First-principles data

crystal & space group & theory & result \\
\hline
chalcopyrite zinc tin phosphide & - & PBEsol, with HSE06's band energies & weighted hole mobility, the mobility times the density-of-states mass to the power 3/2 220 cm²/(V s); hole mobility in the basal plane, where the crystal is tetragonal, trigonal or hexagonal 260 cm²/(V s) \\
germanium disulfide & P4_2/nmc, #137 & PBEsol, with HSE06's band energies & weighted hole mobility, the mobility times the density-of-states mass to the power 3/2 180 cm²/(V s); hole mobility in the basal plane, where the crystal is tetragonal, trigonal or hexagonal 16 cm²/(V s) \\
Cd4BeTe5 (cadmium beryllium telluride) & I-4, #82 & PBEsol, with HSE06's band energies & weighted hole mobility, the mobility times the density-of-states mass to the power 3/2 62 cm²/(V s); hole mobility in the basal plane, where the crystal is tetragonal, trigonal or hexagonal 110 cm²/(V s) \\
aluminum monotelluride & P6_3/mmc, #194 & PBEsol, with HSE06's band energies & weighted hole mobility, the mobility times the density-of-states mass to the power 3/2 72 cm²/(V s); hole mobility in the basal plane, where the crystal is tetragonal, trigonal or hexagonal 93 cm²/(V s) \\
In3AlO6 (indium aluminum oxide) & R-3, #148 & PBEsol, with HSE06's band energies & weighted hole mobility, the mobility times the density-of-states mass to the power 3/2 120 cm²/(V s); hole mobility in the basal plane, where the crystal is tetragonal, trigonal or hexagonal 3 cm²/(V s) \\
BeSiSb2 & I-42d & PBEsol, with HSE06's band energies & weighted hole mobility, the mobility times the density-of-states mass to the power 3/2 400 cm²/(V s); hole mobility in the basal plane, where the crystal is tetragonal, trigonal or hexagonal 1600 cm²/(V s); electron mobility along c, where the crystal is tetragonal, trigonal or hexagonal 410 cm²/(V s); ambipolar mobility 904 cm²/(V s) \\
CdI2-type germanium diiodide & - & PBEsol, with HSE06's band energies & weighted hole mobility, the mobility times the density-of-states mass to the power 3/2 19 cm²/(V s); hole mobility in the basal plane, where the crystal is tetragonal, trigonal or hexagonal 10 cm²/(V s) \\